First-principles data

We ran PET-MAD-S 1.6 (machine-learned potential) on ZrMo7 [P4/mmm] and found that its wavenumber of the lowest-lying optical phonon at the Brillouin zone centre (negative if imaginary) is 124.3 cm-1.

When AgCu8In3 [R3m] is calculated with PET-OMat-S (machine-learned potential), the wavenumber of the lowest-lying optical phonon at the Brillouin zone centre (negative if imaginary) is 62.21 cm-1.